Calculated properties

Crystal	Space group	Theory	Remark	Result
Mn5CP2	Pbam, orthorhombic	r2SCAN+rVV10	the magnetic order is undecided	largest atomic moment 2.64 μB; magnetisation 0.00 T; size of the spin polarisation at Fermi level 0.00 %; lead of parallel spins over the best other order -34 meV per magnetic atom
Ag2CuAsS4	I-42m, tetragonal	DFT (r2SCAN)	-	volume 21 Å³/atom